Computed values

rev-vdW-DF2//r2SCAN+rVV10 predicts that the reaction H(g) + F* → HF(g) (abstraction by a radical) at a surface Si atom at a step's edge on 4H-SiC(0001̄) with single-bilayer steps and hydrogen passivation everywhere but the reaction site (neighbouring Si capped by H, 2.62 nm² simulation cell) (remark: r2SCAN+rVV10 missed its lab check on barriers) has an activation barrier (from the adsorbed state) of 1.23 eV, a transition-state energy (relative to the separated reactants) of 1.14 eV, a reverse barrier (from the adsorbed products) of 1.05 eV and an overall barrier (largest rise from any state to a later one, desorption included) of 1.23 eV. r2SCAN+rVV10 predicts that the reaction AlCl3 → AlCl2* + Cl* (dissociative adsorption) on bare Si(100), with buckled dimers (p(2×2)) (1.18 nm² cell) (remark: this method missed its lab check on barriers; a lower path may exist; the saddle may be that of another motion) has an activation barrier (from the adsorbed state) of 0.47 eV, a transition-state energy (relative to the separated reactants) of -1.74 eV and a reverse barrier of 0.34 eV. ωB97M-V//r2SCAN+rVV10 predicts that the reaction O-Fe(C5H5)* + NH3 → O-Fe(NH2)* + CpH (co-reactant's ligand exchange; following O-H* + FeCp2 → O-Fe(C5H5)* + CpH; the grafted Fe is bonded to one O and one OH of the surface) on OH-terminated α-cristobalite SiO₂(101), 4.9 single SiOH/nm² (1.63 nm² slab cell) (remark: r2SCAN+rVV10 missed its lab check on barriers; a lower path may exist) has an activation barrier (from the adsorbed state) of 1.76 eV, a transition-state energy (relative to the separated reactants) of 0.78 eV, a reverse barrier (from the adsorbed products) of 0.81 eV and an overall barrier (largest rise from any state to a later one, desorption included) of 1.76 eV. rev-vdW-DF2//r2SCAN+rVV10 predicts that the etch step (*Ge)(*GeH)2GeH + N2O(g) → (*GeH)2GeH-O-*Ge + N2(g) (N2O inserting O into the Ge-Ge back bond) on H-Ge(110) surface with each top Ge atom singly terminated (periodic slab with a lateral area of 1.36 nm²) (remark: r2SCAN+rVV10 missed its lab check on barriers) has an activation barrier (from the adsorbed state) of 2.10 eV, a transition-state energy (relative to the separated reactants) of 1.97 eV, a reverse barrier (from the adsorbed products) of 4.24 eV and an overall barrier (largest rise from any state to a later one, desorption included) of 2.10 eV. rev-vdW-DF2//r2SCAN+rVV10 gives the reaction N-GaEt2* + N2H4 → N-GaEt(NHNH2)* + C2H6 (co-reactant's ligand exchange; following N-H* + GaEt3 → N-GaEt2* + C2H6; the grafted Ga is bonded to one N and one NH2 of the surface) on β-Si₃N₄(0001) terminated with 6.0 NH₂ and 6.0 NH groups per nm² (periodic cell with a 1.50 nm² cross section) (remark: r2SCAN+rVV10 missed its lab check on barriers) an activation barrier (from the adsorbed state) of 1.66 eV, a transition-state energy (relative to the separated reactants) of 1.10 eV and a reverse barrier (from an intermediate) of 2.00 eV. r2SCAN+rVV10 gives the reaction B-O + CH3OH → B-OCH3 + H-O of one molecule with one B-O bond in BPSG with an atomic ratio B:P:Si = 3:2:14 (modeled as Si₂₈B₆P₄O₇₅) (single representative site, bond length 1.36 Å, bond angle 139° at the leaving O, nearest neighbors 3 O for the attacked B and 1 B and 1 Si for the leaving O) (remark: barely checked against measurements; the glass is a bond-switching model; other bonds change too; probably about 0.2 eV too low, to judge by coupled cluster on molecules; includes the molecule's move from another atom, where it may react more easily) an activation barrier (from the molecule's lowest state beside the bond) of 1.71 eV. r2SCAN+rVV10 predicts that the reaction O-GaEt2* + OH → O-GaEt(OH)* + Et (ligand's substitution by a radical; following O-H* + GaEt3 → O-GaEt2* + C2H6; the grafted Ga is bonded to one O and one OH of the surface) on hydroxylated β-Ga2O3(010), with 5.8 terminal OH and 5.8 bridging OH per nm² (1.37 nm² cell) (remark: not checked against measurements; no saddle was found) has an activation barrier (from the start of the path) of 0.00 eV. HSE06-D3(BJ)//r2SCAN+rVV10 predicts that the etch step *Ga + *NH2 + HI(g) → *Ga-I + NH3(g) (HI turning NH2 into NH3) on GaN(0001) with every outermost Ga singly capped (NH₂:NH₃ = 3:1) (lateral cell area of 1.05 nm²) (remark: not checked against measurements; a higher saddle may lie on the way; the polar slab has an unscreened field; the saddle covers only a later part of the step; the saddle may be that of another motion) has an activation barrier (from the start of the path) of 1.13 eV and a transition-state energy (relative to the separated reactants) of -0.19 eV. HSE06-D3(BJ)//r2SCAN+rVV10 predicts that the ligand transfer F* + Ga(CH3)3 → CH3* + GaF(CH3)2, which hands CH3 to a top Hf atom (originally bonded to 6 F) on HfF₄ in amorphous form (lateral cell area of 1.39 nm²) (remark: r2SCAN+rVV10 missed its lab check on barriers; a higher saddle may lie on the way; one site of one small amorphous model) has an activation barrier (from the adsorbed state) of 0.05 eV, a transition-state energy (relative to the separated reactants) of -0.85 eV and a reverse barrier (from the adsorbed products) of 0.05 eV. rev-vdW-DF2//r2SCAN+rVV10 gives the etch step *TaO + *F → TaOF(g) (the Ta is an adatom, and takes F from the terrace) on Ta(110) with 0.8 F per nm² on its terrace (1.23 nm² cell) (remark: not checked against measurements; a higher saddle may lie on the way; its electronic state is in doubt) an activation barrier of 0.28 eV. r2SCAN+rVV10 predicts that the ligand transfer F* + SiH4 → H* + SiH3F, which hands H to a top Zn atom (originally bonded to 4 F and 1 O) on fluorinated ZnO(101̄0) in the wurtzite structure, 11.9×10¹⁴ F/cm² (lateral cell area of 1.34 nm²) (remark: this method missed its lab check on barriers; the surface is metastable, as it has a lower form) has an activation barrier (from the adsorbed state) of 0.64 eV, a transition-state energy (relative to the separated reactants) of 0.28 eV, a reverse barrier (from the adsorbed products) of 0.81 eV and an overall barrier (largest rise from any state to a later one, desorption included) of 0.75 eV. r2SCAN+rVV10 predicts that the etch step (*Ge)(*Si)(*SiF)GeF + F(g) → (*Ge)(*Si)GeF2 + *SiF• (F• breaking the Ge-Si dimer bond, from the Ge side) on (100)-(2×1) Si₀.₅Ge₀.₅ with one F on each dimer atom (at a site where one Ge atom starts bonded to F at 1.74, Si at 2.40, Si at 2.47, Ge at 2.44 Å, 1.22 nm² cell) (remark: this method missed its lab check on barriers; a barrierless path may exist; a lower path may exist; any barrier to the etchant's arrival is left out; its electronic state is in doubt; one random arrangement of the alloy; semilocal DFT tends to lower or remove radicals' barriers; the saddle covers only a later part of the step) has an activation barrier (from the start of the path) of 0.23 eV and a transition-state energy (relative to the separated reactants) of -2.83 eV. HSE06-D3(BJ)//r2SCAN+rVV10 gives the reaction Al(CH3)2* → AlCH3* + CH3* (decomposition of an adsorbed fragment; the group's CH3 moves to a surface Al atom that is three or more bonds from its site, and its Al atom bonds to a surface N atom that is two bonds from its site) at two bonded surface atoms (Al-H and N-Al(CH3)2) on (101̄0) face of AlN, otherwise bare (periodic cell with a 1.23 nm² cross section) (remark: r2SCAN+rVV10 missed its lab check on barriers) an activation barrier of 0.16 eV and a reverse barrier of 0.47 eV. RPBE//r2SCAN+rVV10 gives the etch step *In + *OH + HF(g) + HF(g) → *In-F + HF(g) + H2O(g) (HF turning OH into H2O, with a second HF as the proton's relay) on hydroxylated bixbyite In2O3(111), with 3.4 bridging OH per nm² (1.78 nm² cell) (remark: not checked against measurements; a barrierless path may exist; a higher saddle may lie on the way; the saddle covers only a later part of the step; the saddle may be that of another motion) an activation barrier (from the start of the path) of 0.04 eV and a transition-state energy (relative to the separated reactants) of -1.25 eV. r2SCAN on r2SCAN+rVV10 geometries predicts that the reaction Ta-O + CH3OH → Ta-OCH3 + H-O of one molecule with one Ta-O bond in amorphous Ta₂O₅ network (site selected as typical, Ta–O distance 1.84 Å, first shell of 6 O for the attacked Ta and 2 Ta for the leaving O, Ta–O–Ta = 145°) (remark: barely checked against measurements; a learned potential made the glass; other bonds change too; probably about 0.2 eV too low, to judge by coupled cluster on molecules; the search is unsure in glasses with a metal; includes the molecule's move from another atom, where it may react more easily; the attacked bond doesn't fully break; a higher saddle may lie on the way; the search may have missed a lower form) has an activation barrier (from the molecule's lowest state beside the bond) of 1.36 eV. HSE06-D3(BJ)//r2SCAN+rVV10 predicts that the etch step *TiF3 + HF(g) → *TiF3-F + H (on 1 O), where F is shared with Ti, Sr and Sr (HF splitting its H-F bond; once the site has reacted with 3 HF) on (001)-oriented tetragonal SrTiO₃ with a clean TiO₂-terminated surface (lateral cell area of 1.21 nm²) (remark: not checked against measurements) has an activation barrier (from an intermediate) of 0.60 eV and a transition-state energy (relative to the separated reactants) of -0.52 eV. PBE0-D3(BJ) on r2SCAN+rVV10 geometries gives the reaction Ti-O + HCl → Ti-Cl + H-O of one molecule with one Ti-O bond in amorphous TiO₂ network (one bond chosen for a low-lying TS, d(Ti–O) = 1.92 Å, ∠Ti–O–Ti = 101° and 131° from this bond, 5 O on the attacked Ti, 3 Ti on the leaving O) (remark: barely checked against measurements; a learned potential made the glass; probably about 0.2 eV too low, to judge by coupled cluster on molecules; the search is unsure in glasses with a metal; next to no barrier is left with zero-point energy; the attacked bond doesn't fully break) an activation barrier (from the molecule's lowest state beside the bond) of 0.05 eV. r2SCAN on r2SCAN+rVV10 geometries predicts that the reaction As-Se + NH3 → As-NH2 + H-Se of one molecule with one As-Se bond in amorphous As₂Se₃ network (at the bond with the most stable TS found) (remark: barely checked against measurements; a learned potential made the glass; probably about 0.2 eV too low, to judge by coupled cluster on molecules) has an activation barrier (from the molecule's lowest state beside the bond) of 0.99 eV. r2SCAN+rVV10 predicts that the reaction H2(g) + Cl* → H* + HCl(g) (exchange with a surface group; the molecule's H atom bonds to the surface group's Cl atom, and the rest of the molecule stays on the surface) at a surface Ga atom on otherwise clean GaP(001)-2×4 with mixed dimers (a neighbouring P bears H, 2.36 nm² cell) (remark: not checked against measurements) has an activation barrier (from the adsorbed state) of 1.16 eV, a transition-state energy (relative to the separated reactants) of 1.11 eV and a reverse barrier (from an intermediate) of 0.35 eV. HSE06-D3(BJ)//r2SCAN+rVV10 predicts that the ligand transfer F* + AlCl(CH3)2 → Cl* + AlF(CH3)2, which hands Cl to a top Al atom (originally bonded to 5 F; already with 1 Cl in place of as many F) on five-coordinate site of α-AlF₃(011̄2) (lateral cell area of 1.92 nm²) (remark: r2SCAN+rVV10 missed its lab check on barriers; a lower path may exist; other bonds change too; the products lie above the transition state; the saddle covers only part of the step; the saddle may be that of another motion) has an activation barrier (from the start of the path) of 0.14 eV and a transition-state energy (relative to the separated reactants) of -1.24 eV. HSE06-D3(BJ)//r2SCAN+rVV10 predicts that the reaction O-H* + Sn(NMe2)4 → O-Sn(NMe2)3* + HNMe2 (first ligand exchange) on monoclinic ZrO₂(1̄11) surface, hydroxylated to 2.3 terminal OH nm⁻² and 2.3 bridging OH nm⁻², with 2.3 H₂O nm⁻² (1.33 nm² slab cell) (remark: r2SCAN+rVV10 missed its lab check on barriers; a barrierless path may exist; a lower path may exist) has an activation barrier (from the adsorbed state) of 0.11 eV, a transition-state energy (relative to the separated reactants) of -1.34 eV and a reverse barrier (from the adsorbed products) of 0.10 eV. rev-vdW-DF2//r2SCAN+rVV10 predicts that the reaction O-H* + Cu(dmap)2 → O-Cu(dmap)* + Hdmap (first ligand exchange; dmap = 1-dimethylamino-2-propoxo) on hydroxylated HfO₂ (monoclinic) (1̄11), 2.3 terminal + 2.3 bridging OH/nm^2 (1.31 nm² slab cell) (remark: r2SCAN+rVV10 missed its lab check on barriers) has an activation barrier (from the adsorbed state) of 0.23 eV, a transition-state energy (relative to the separated reactants) of -1.50 eV and a reverse barrier (from the adsorbed products) of 0.58 eV. r2SCAN+rVV10 predicts that the reaction Al-O + H2 → Al-H + H-O of one molecule with one Al-O bond in amorphous LaAlO3 (at one 1.76 Å bond picked as typical, with the attacked Al bonded to 4 O, and the leaving O to 2 Al and 1 La at angles of 113° and 125° to the bond) (remark: barely checked against measurements; a learned potential made the glass; other bonds change too; probably about 0.2 eV too low, to judge by coupled cluster on molecules; the search is unsure in glasses with a metal; includes the molecule's move from another atom, where it may react more easily; the attacked bond doesn't fully break) has an activation barrier (from the molecule's lowest state beside the bond) of 1.24 eV.